Simulation summary

Formula & Symmetry & System & Theory & Remark & Result \\
\hline
Cs₂PtCl₂Br₂ & Pmm2 & -3% biaxial strain in (001), no Poisson relaxation & HSE06 & without LO-TO splitting & maximum zone-center phonon frequency (no LO-TO splitting) 310 1/cm \\
Al4P3As & R3m & at 8 GPa & HSE06 & - & theoretical lowest direct band-gap energy E_dir 2.916 eV \\